InGaZnO4 (P2/m), S on O's site, with its cations ordered, on the O site with 3 In + 1 Zn neighbours at a mean 2.12 Å, net spin 0 μB at charge +4 and 1 μB at charge +3 by DFT-HSE06 (remark: it has rearranged away from the named sites; one charge is never the lowest (negative U); an unsure charge correction; from an extrapolated curve; such values missed their lab check) -> E<sub>rel</sub> (q = +3, from the q = +4 geometry) 1.90 eV, Huang–Rhys factor on the q = +3 potential energy surface, starting from the q = +4 structure 85
amorphous AlOF, reaction AlI3* → Al vacancy + AlI3(g) at a top Al atom (originally bonded to 4 F and 2 O), rebuilt surface structure, A<sub>cell</sub> = 1.39 nm² by RPBE//r2SCAN+rVV10 (remark: not checked against measurements; a state may be metastable; one site of one small amorphous model) -> E<sub>des</sub>(etch product) 0.45 eV
reactant complex (RC) for TaF<sub>5</sub> + HN(CH<sub>3</sub>)<sub>2</sub> → Ta(N(CH<sub>3</sub>)<sub>2</sub>)F<sub>4</sub> + HF (protolysis, gas phase), in the singlet electronic state by PBE0-D3(BJ)//ωB97X-D3(BJ) (remark: not checked against measurements) -> H(298 K) − ΣH(free reactants, 298 K) -140.5 kJ mol⁻¹
gold (Au) (Fm-3m), B interstitial at the (111) ISF by r2SCAN (VASP) (remark: not checked against measurements) -> E<sub>seg</sub> at the most favorable fault site, negative for attraction to the fault -0.346 eV
tetragonal P42/nmc ZrO<sub>2</sub> with Er substituting 6.25% of the cation sites and charge-compensating vacancies on 1.56% of the O sites, -2% biaxial strain relative to the polar phase's (111) plane, lowest-energy orientation for this phase, one Zr<sub>30</sub>Er<sub>2</sub>O<sub>63</sub> SQS cell by DFT (LDA) (remark: the same calculation in r2SCAN+rVV10 missed its lab check) -> mean static dielectric constant at fixed strain 35.4, static ε^S<sub>33</sub> in the film frame, fourfold axis at ~55° to the film normal 42.5, smallest principal component of the clamped static dielectric tensor 23.1, intermediate principal component of the static permittivity tensor (clamped) 33.1, highest principal static k value at fixed strain 50.2
amorphous SiO<sub>2</sub> with 4.1 OH/nm², reaction OH* + BuPO3H2 → O2P(OH)Bu* + H2O (BuPO3H2 = butylphosphonic acid), 1.45 nm² supercell, gas pressure 10 Pa by transition-state theory on r2SCAN+rVV10 (remark: not checked against measurements; one patch of a glass that a learned potential made; the slab has a lower form) -> Arrhenius activation energy for desorption of the gaseous product at 250 °C 0.36 eV, log₁₀ of the Arrhenius prefactor for desorption of the gaseous reaction product, in s⁻¹, at 250 °C 15.6, log10 of the first-order rate constant for desorption of the gaseous product in s⁻¹ at 250 °C 12.2
amorphous In-Ga oxide (In:Ga = 3:1), O atom (bonded to 3 In and 1 Ga; to 3 In without the defect; 3.04 Å from the defect) at an O vacancy holding one H (charge -1; as H on metal; the missing O was bonded to 3 In and 1 Ga; nearest metals In at 2.1 Å, Ga at 2.2 Å, In at 2.5 Å, In at 2.7 Å and In at 3.7 Å) by DFT-r2SCAN (remark: not checked against measurements; a learned potential made the glass; it may ionize in a larger cell; metals trap two of the electrons, and in HSE06 such forms are almost never as stable as charge +1; without the cell's charged background, about 0.2 eV higher per unit of positive charge; with the core hole its sign may differ) -> initial-state oxygen 1s core-electron binding energy minus its mean value in the film without defects -0.51 eV, O 1s BE shift (initial state only, same atom, defective minus pristine) -0.15 eV
amorphous ternary oxide containing indium and zinc in a mole ratio of 2 to 1, O atom (bonded to 4 In; 2.46 Å from the defect) at an O vacancy holding one H (charge -1; as H on metal; the missing O was bonded to 3 In and 1 Zn; nearest metals Zn at 1.8 Å, In at 1.8 Å, In at 2.2 Å, Zn at 2.9 Å and In at 3.2 Å) by HSE06 on r2SCAN geometries (remark: such values missed their lab check; a learned potential made the glass; it may ionize in a larger cell; metals trap two of the electrons, and in HSE06 such forms are almost never as stable as charge +1) -> oxygen-17 quadrupolar coupling C_Q 2.84 MHz